amorphous SiO₂ with 4.1×10¹⁴ OH/cm², reaction [CHO2]* + MoO2Cl2 → Cl* + [CHO2]MoO2Cl at a full inhibitor layer of HCOOH (bound by HCOOH + OH* → CHO2* + H2O; 4.1 per nm²), less one molecule per cell,, cell footprint 1.45 nm²; r2SCAN+rVV10 (remark: not checked against measurements; one patch of a glass that a learned potential made; the slab has a lower form); transition-state energy referenced to the reactants at infinite separation 0.59 eV; reaction barrier from the adsorbed state 1.63 eV; reaction energy with the products still adsorbed, referenced to the separated reactants -0.23 eV; E(separated products) − E(separated reactants) 0.40 eV